DFT results

Formula, Case, Functional, Remark, Core-level Cl 2p3/2 binding-energy shift (relative to Cl bonded to B in gaseous BCl3) [eV]
bare a-InGaZnO₄, "Cl atom (bonded to B, and to Zn of the surface) of intact adsorbed BCl3, coverage 0.86 per nm²", PBEsol ΔSCF on r²SCAN+rVV10 geometries, "not checked against measurements; one small patch, and a learned potential made the glass; partly dissociated, with a bond stretched by over 18%; at best metastable, as a reacted form is lower", -1.81